| Compound | Space group | Method | Shear modulus [GPa] | Young's modulus [GPa] | Poisson ratio | Density [g/cm³] | Hydrostatic bulk modulus [GPa] | Universal anisotropy index |
|---|---|---|---|---|---|---|---|---|
| BaCaPt8B2 | P6/mmm | DFT-r2SCAN | 50.5 | 138 | 0.37 | 14.6 | 170 | 0.40 |
| CoSSe2Y4 | P2/m | DFT-r2SCAN | 45.8 | 114 | 0.24 | 5.39 | 73.4 | 0.51 |
| CuS4Y5 | C2/m | DFT-r2SCAN | 51.1 | 128 | 0.25 | 4.89 | 85.9 | 0.80 |
| Ba2PdPtGa6 | R-3m | DFT-r2SCAN | 39.5 | 101 | 0.27 | 7.37 | 73.8 | 1.2 |
| Ge4Ni3RuY2 | P-4m2 | DFT-r2SCAN | 69.7 | 180 | 0.29 | 7.69 | 142 | 0.10 |
| FeGaV | I4mm | DFT-r2SCAN | 72.6 | 183 | 0.26 | 7.56 | 127 | 1.7 |
| LiO5S2Ti2Y2 | Immm | DFT-r2SCAN | 72.5 | 185 | 0.28 | 4.21 | 135 | 0.44 |
| CrP4V | Cm | DFT-r2SCAN | 134 | 314 | 0.17 | 4.78 | 160 | 0.15 |